DFT results

(111) facet of SrF$_2$, reaction Sr* + F* + Si(CH3)3(OCH3)(g) → Sr(OCH3)* + SiF(CH3)3(g) at a top Sr atom (originally bonded to 7 F), surface unit cell of 1.29 nm² | rev-vdW-DF2//r²SCAN+rVV10 (remark: not checked against measurements) | ΔE of ligand uptake 0.34 eV